DFT results

Within HISS, near-interfacial V_O defect containing 2 added H atoms, m-HfO₂(001) on a-SiO₂ (z = 0.5 Å into m-HfO₂, with z = 0 at interface 2) (remark: one site in one model; a metastable level in HSE06; the passivant doesn't stay bonded at the defect; a nearby site is lower; a lower state of another sort isn't counted; includes a wider rearrangement of the stack; the same calculation in HSE06 missed its lab check) is found to have an ε(+4/+3) − E_VBM (monoclinic HfO₂) of 3.43 eV and an ε(+3/+2) − E_VBM (monoclinic HfO₂) of 1.97 eV.